## clean ruthenium (0001) surface, reaction Ru(chd)(CO)3 → Ru(chd)(CO)3* (between the inhibitors; Ru(chd)(CO)3 = tricarbonyl(1,3-cyclohexadiene)ruthenium) at a full inhibitor layer of trimethoxy(propyl)silane (bound by Si(nPr)(OMe)3 → SiC6H15O3* + ½ H2; 1.9 per nm²), cell footprint 1.57 nm², gas pressure set to 10 Pa
transition-state theory on rev-vdW-DF2//r2SCAN+rVV10 results
remark: not checked against measurements; from a constrained structure, not a true saddle; the inhibitors move aside, over an unknown barrier; the top may be a constrained point on the way into the layer; with estimated vibrations
log10 of the net turnover frequency in s⁻¹ at 150 °C, neglecting competing reactions: -14.7
log10 of the net turnover frequency in s⁻¹ at 250 °C, neglecting competing reactions: -12.3
log10 of the net turnover frequency in s⁻¹ at 350 °C, neglecting competing reactions: -10.7

## neutral Co atom interacting with a neutral Tl atom in vacuum, lowest-energy state found, with respect to the isolated atoms
scalar-relativistic CCSD(T) results
remark: not checked against measurements; lacks spin-orbit coupling, which matters here
interaction energy ΔE_int at 1 Å: 184.7 eV
interaction energy ΔE_int at 1.1 Å: 119.9 eV
interaction energy ΔE_int at 1.2 Å: 78.55 eV
interaction energy ΔE_int at 1.6 Å: 13.86 eV
interaction energy ΔE_int at 1.8 Å: 4.971 eV
interaction energy ΔE_int at 2 Å: 1.204 eV

## amorphous SiO2 with 4.1 OH per nm², tricarbonyl(trimethylenemethane)ruthenium adsorbed on a full inhibitor layer of pivalic acid (bound by tBuCOOH + OH* → C5H9O2* + H2O; 2.8 per nm²), 1.45 nm² cell
optB88-vdW//r2SCAN+rVV10 results
remark: not checked against measurements; one patch of a glass that a learned potential made; the slab has a lower form
E_ads of the molecule (negative = bound): -0.89 eV

## ZrTi2O [Cmmm], DFT-r2SCAN optimised structure, c_0 < a_0 < b_0
HSE06 results
specific Sharvin conductance, (001) plane: 0.333 ×10¹⁵ S/m²
specific Sharvin conductance, (100) plane: 0.573 ×10¹⁵ S/m²
specific Sharvin conductance, (010) plane: 0.501 ×10¹⁵ S/m²
specific Sharvin conductance, (110) plane: 0.555 ×10¹⁵ S/m²
specific Sharvin conductance, (101) plane: 0.444 ×10¹⁵ S/m²
specific Sharvin conductance, (011) plane: 0.373 ×10¹⁵ S/m²

## bixbyite In2O3 [Ia-3], vacancy on the oxygen sublattice, charge +1, spin 1/2, about C1 symmetry, nucleus: In with 5 O at 2.10 to 2.18 Å, 4.12 Å from the atom with the most spin
DD-PBE0 on HSE06 geometries results
remark: probably depends on the cell's size
e²Qq/h of ¹¹⁵In: 310 MHz
Voronoi spin population of the atom: 0.066 electrons

## ZrO2:Sn (Pca2₁, Sn on 3.12% of cation sites), cell and ions relaxed to zero stress, single Zr31SnO64 SQS cell
r2SCAN+rVV10 results
tr(ε^S)/3 (static, relative): 25.0
static relative permittivity ε_r along the long axis a at constant strain: 21.1
ε_b at fixed strain (static): 26.7
static dielectric constant along the polar c axis at fixed strain: 27.1

## rutile SnO2 [P42/mnm], W on Sn's site, charge +2, atom: O with 1 W at 1.93 Å and 2 Sn at 2.17 to 2.18 Å, 1.9 Å from the defect
r2SCAN results
ground-state Bader charge of O: -1.19 e
O Bader charge variation ΔQ with respect to the perfect lattice: 0.10 e

## B2 RhAl [Pm-3m], r2SCAN-relaxed structure
LAK results
specific Sharvin conductance, (001) plane: 0.453 ×10¹⁵ S/m²
specific Sharvin conductance, (110) plane: 0.399 ×10¹⁵ S/m²
specific Sharvin conductance, (111) plane: 0.406 ×10¹⁵ S/m²

## SrNi2P4 [Fddd], r²SCAN geometry, a < b < c setting
r2SCAN with spin–orbit coupling results
Fermi velocity averaged over the Fermi surface: 4.14 ×10⁵ m/s

## gas-phase reaction Ti(allyl)Cl3 → TiCl3 + allyl
a collision-limit estimate on CCSD(T)//PBE0-D3(BJ) results
remark: not checked against measurements; the program warned about an electronic state
log10(k∞,max/s⁻¹) at 200 °C: -2.3
log10(k∞,max/s⁻¹) at 300 °C: 1.3
log10(k∞,max/s⁻¹) at 400 °C: 3.9

## the product complex of the gas-phase silylation RhCp(CO)2 + SiH4 → Rh(SiH3)(CO)2 + CpH, singlet
ωB97X-D3(BJ) results
ΔS(298 K, 1 bar) relative to separated reactants: -162.0 J/(mol K)
q_Hirshfeld (first reactant fragment): 0.14 e

## neutral Al atom interacting with a neutral Co atom in vacuum, lowest-energy state found, with respect to the isolated atoms
scalar-relativistic CCSD(T) results
remark: not checked against measurements; less sure, as one determinant describes the pair poorly
interaction energy ΔE_int at 1.1 Å: 32.89 eV
interaction energy ΔE_int at 1.8 Å: 0.394 eV

## Si-doped InAs (F-43m, 6.6×10²⁰ cm⁻³, 3.7% of In sites substituted), periodic dopant array, charge state q = 0, cell fixed to the undoped r2SCAN+rVV10 lattice, no SOC
LAK on r2SCAN geometries results
remark: the same calculation in HSE06 missed its lab check; the band is ill-defined at some k-points; the sampled k-points may miss some valleys
m*_opt (electrons): 0.282 m0
unscreened free-carrier plasma energy: 1.79 eV

## Ge(100)-(2×1) with one Cl on each dimer atom and adsorbed AsH3, coverage 0.78 × 10¹⁴ cm⁻², molecular state
r2SCAN+rVV10 results
minimum nonbonded As(ads)···Cl(surf) distance: 3.61 angstrom
maximum change in As–H bond length upon adsorption: -0.001 angstrom

## ferroelectric Pca2_1 Hf0.5Zr0.5O2(111) film sandwiched between Ru(0001) electrodes under short-circuit conditions, 6 cation planes thick, ordered alloy, hcp Ru strained to fit the film, abrupt single-domain model, polarization counted from cubic fluorite, with 1/2 O removed and 1/2 N added for each outermost cation at its top interface, polarized toward the top interface
PBEsol with a finer k-mesh on r2SCAN+rVV10 geometries results
remark: not checked against measurements; includes any change in the interface's reconstruction
energy change from the stoichiometric interface (relative to O2 and N2 at 0 K, uncorrected): 1.72 eV per O replaced

## defect complex of an oxygen vacancy and an added chlorine atom near the a-Al2O3/a-In3GaZn2O8 heterointerface, a-In3GaZn2O8 side of interface 1, d = 0.4 Å
HISS results
remark: one site in one model; a lower structure may be missing; not checked against measurements
E_bind of Cl (isolated-atom reference, positive = stable against loss of the atom), E_F at the amorphous In3GaZn2O8 VBM: 0.02 eV
chlorine binding energy (positive when bound, relative to the free atom) for a midgap Fermi level in amorphous In3GaZn2O8: 1.62 eV
chlorine binding energy (positive when bound, relative to the free atom) for E_F at the bottom of the conduction band of amorphous In3GaZn2O8: 3.21 eV

## a-InGaZnO (In:Ga:Zn = 5:1:6), O atom (bonded to 1 In, 1 Ga and 2 Zn; 3.43 Å from the defect) at interstitial H (charge +1; as a hydroxyl; nearest metals Zn at 2.3 Å, In at 2.4 Å, In at 2.5 Å, Zn at 2.6 Å and In at 3.0 Å)
r2SCAN results
remark: such values missed their lab check; a learned potential made the glass
¹⁷O quadrupole coupling constant (C_Q): 3.05 MHz
quadrupolar asymmetry parameter η_Q: 0.75

## Hf2PdH2 [I4/mmm], r2SCAN-relaxed structure
LAK results
specific Sharvin conductance, (001) plane: 0.829 ×10¹⁵ S/m²
specific Sharvin conductance, (100) plane: 0.851 ×10¹⁵ S/m²
specific Sharvin conductance, (110) plane: 0.840 ×10¹⁵ S/m²
specific Sharvin conductance, (101) plane: 0.864 ×10¹⁵ S/m²
specific Sharvin conductance, (111) plane: 0.853 ×10¹⁵ S/m²

## aqueous cleavage of the Si-Cl bond of Si(OSiH3)(OH)2-Cl (a cluster model of SiO2 with leftover Cl) by HF, explicit solvation by 3 further H2O, 1 mol dm⁻³ etchant, direct mechanism involving no adduct, as an alternative to the lowest route found
ωB97M-V/C-PCM//B3LYP-D4 results
remark: this method missed its lab check
largest free energy barrier at 25 °C measured from the reactants or any preceding minimum: 50.5 kJ mol⁻¹

## zinc blende GaN with Sc on 25% of the cation sites, stress-free, one quasi-random Ga36Sc12N48 cell
LDA results
remark: not checked against measurements
relative energy with respect to the wurtzite phase: 32.8 meV per formula unit

## lone molybdenum adatom at a close-packed step on Mo(110) whose edge has antimony in every second site
RPBE results
remark: the same calculation in r2SCAN+rVV10 missed its lab check on metal adatoms; the adatom is metastable, as it's lower once it enters or rearranges the surface; the added element's arrangement is assumed
adatom adsorption energy at the lower step edge, referenced to the isolated atom (negative if bound): -4.821 eV

## neutral V atom interacting with a neutral Ru atom in vacuum, lowest state found, impact parameter b = 0, vs. E_cm
scalar-relativistic Hartree-Fock results
remark: not checked against measurements
internuclear separation at closest approach for E = 10 eV: 1.485 angstrom
internuclear separation at closest approach for E = 30 eV: 1.247 angstrom
internuclear separation at closest approach for E = 100 eV: 1.005 angstrom
internuclear separation at closest approach for E = 300 eV: 0.799 angstrom
internuclear separation at closest approach for E = 1000 eV: 0.593 angstrom
internuclear separation at closest approach for E = 3000 eV: 0.4092 angstrom

## ZnInGaO4 [R3m], beryllium substituting for zinc, ordered model, q = 0, defect density 1e20 cm⁻³, orientational average
HSE06 (partly with r2SCAN force constants) + T-matrix and Boltzmann transport results
remark: the same calculation in r2SCAN missed its lab check; the real, disordered material conducts heat much less well
κ_ph at T = 200 K: 38.5 W/m·K
κ_ph at T = 400 K: 16.5 W/m·K
κ_ph at T = 600 K: 10.5 W/m·K

## amorphous In-Zn-O with In:Zn = 1:3, O atom (bonded to 2 In and 2 Zn; 2.75 Å from the defect) at an O vacancy (charge +2; the missing O was bonded to 2 In and 1 Zn; nearest metals In at 2.3 Å, Zn at 2.3 Å, In at 2.7 Å, Zn at 2.8 Å and Zn at 2.9 Å)
LAK on r2SCAN geometries results
remark: such values missed their lab check; a learned potential made the glass
¹⁷O quadrupole coupling constant (C_Q): -1.72 MHz

## the aqueous cleavage of the Si-N bond of Si(NHSiH3)F2-NHSiH3 (a cluster model of silicon nitride) by acid hydrolysis with H3O⁺, 3 further explicit waters, etchant at 1 mol/L, associative path
ωB97M-V/SMD//B3LYP-D4 results
remark: this method missed its lab check; ωB97M-V's Si-N barriers are far below those from measured etch rates
largest free energy barrier at 25 °C measured from the reactants or any preceding minimum: 59.0 kJ mol⁻¹
log10 of the Eyring rate constant per bond (s⁻¹) at 25 °C and 1 M etchant: 2.5
log_10 of the per-bond second-order Eyring rate constant (M⁻¹ s⁻¹) at 25 °C in the dilute limit: 2.5

## clean TiN(100) surface, bis(ethylcyclopentadienyl)ruthenium adsorbed on a full inhibitor layer of dichlorodimethylsilane (bound by SiMe2Cl2 → SiC2H6Cl* + Cl*; 1.7 per nm²), lateral cell area: 1.78 nm²
r2SCAN+rVV10 results
minimum C(molecule)–Ti(surface) distance: 3.43 angstrom
Ru height of the precursor above the pristine layer's top heavy atom: 2.2 angstrom
Bader net charge of the adsorbate: -0.02 e

## Pca21-phase Hf0.5Zr0.5O2 with germanium on 6.25% of its cation sites and charge-uncompensated vacancies on 1.56% of its O sites, cell and ions relaxed to zero stress, single Hf15Zr15Ge2O63 SQS cell
HSE06 results
remark: not checked against measurements
bulk modulus (Voigt–Reuss–Hill average): 191 GPa
Hill shear modulus, G_H: 98 GPa

## amorphous GeO2, reaction Ge-O + H2 → Ge-H + H-O of one molecule with one Ge-O bond, at one 1.77 Å bond picked for a low transition state, with the attacked Ge bonded to 4 O, and the leaving O to 2 Ge at an angle of 116° to the bond
r2SCAN+rVV10 results
remark: this method missed its lab check on reaction energies; a learned potential made the glass; reducing the cations instead may be far more favourable
overall reaction energy from the free gas molecule and guest-free glass to the product (negative if downhill): -0.15 eV

## bare monoclinic HfO2(-111), band of the umbrella of CH3 bonded to Si (3 modes per cell) at the reacting site after the step SiMe3(NMe2) → SiMe3* + NMe2*, 1.3 nm² cell
PBEsol results
remark: not checked against measurements; the product may have lower forms
integrated IR absorption intensity per cell, polarised along the surface normal: 16 km/mol

## gas-phase ligand exchange Ru(Me-amd)2(CO)2 + AlH3 → RuH(Me-amd)(CO)2 + AlH2(Me-amd), Me-amd: N,N'-dimethylacetamidinate
ωB97X-D3(BJ) results
ΔS_TS (298 K, 1 bar, singlet, step 1 of 2, vs. separated reactants): -188.8 J/(mol K)
ZPE correction to the TS enthalpy relative to the isolated reactants (singlet surface, step 1 of 2): 13.3 kJ mol⁻¹

## amorphous In-Ga-Zn oxide (In:Ga:Zn = 2:1:3), O atom (bonded to 4 Zn; 3.23 Å from the defect) at an O vacancy holding one H (charge -1; as H on metal; the missing O was bonded to 1 In, 2 Ga and 1 Zn; nearest metals Ga at 1.3 Å, In at 1.7 Å, Zn at 2.7 Å, Ga at 3.1 Å and Zn at 3.3 Å)
HSE06 on r2SCAN geometries results
remark: such values missed their lab check; a learned potential made the glass; metals trap two of the electrons, and in HSE06 such forms are almost never as stable as charge +1
¹⁷O quadrupole coupling constant (C_Q): 2.57 MHz

## C on Se's site in free-standing monolayer GeSe (puckered)
HSE06 results
remark: the carrier is lower when delocalised; an unsure charge correction; such values missed their lab check
double donor level (2+/+) above E_v: -0.40 eV
double donor level (2+/+) below E_c: 2.31 eV
(+2/+1) transition level referenced to vacuum: -5.51 eV